First-principles data

formula; system; method; remark; result
the reaction Al(C2H5)2Cl* → Al(C2H5)Cl* + C2H5* on Al/Ru-terminated RuAl(110); -; rev-vdW-DF2; this method puts whole depositions too far uphill; ΔEr (each adsorbed species calculated separately) -0.19 eV
H-elimination step cyclo[CH2CH2CH2CH2CHCH]* → cyclo[CH2CH2CH2CHCHCH]* + H* on an Pt(111) slab; -; optB88-vdW//rev-vdW-DF2; not checked against measurements; ΔEr (each adsorbed species calculated separately) -0.24 eV
CH3OH* → CH2OH* + H* on Ir(111) with 1.9 hfac ligands per nm² preadsorbed; 1.61 nm² cell, hfac: hexafluoroacetylacetonate; RPBE//rev-vdW-DF2; not checked against measurements; ΔEr (each adsorbed species calculated separately) 0.13 eV
CH2C(O)CHCC + O → CHC(O)CHCC + OH reaction with all species adsorbed on Rh(100); -; RPBE//rev-vdW-DF2; not checked against measurements; ΔEr (each adsorbed species calculated separately) 0.27 eV
dimerized Ge(100)-(2×1) with one terminal Ge-Br bond per dimer atom; "etch step (*Ge)GeBr3 → *GeBr + GeBr2(g) (GeBr2 leaving; once the site has reacted with 2 Br2), lateral cell size: 1.28 nm²"; rev-vdW-DF2//r2SCAN+rVV10; "r2SCAN+rVV10 missed its lab check on desorption; includes the strain of a crowded layer; may include the relief of strain in an etched pit; other bonds change too"; "reaction energy (products separated) -0.38 eV; desorption energy E_des of the volatile product 0.48 eV"